Simulation summary

## gaseous ZrCl3(NH2), name: amidotrichlorozirconium
ωB97M-V//ωB97X-D3(BJ) results
remark: not checked against measurements
vertical ionisation energy (VIE): 10.49 eV
adiabatic ionisation potential (AIP): 9.77 eV
vertical electron affinity: 0.57 eV
adiabatic electron affinity (EA_a): 1.10 eV
vertical detachment energy (VDE) of the anion: 1.67 eV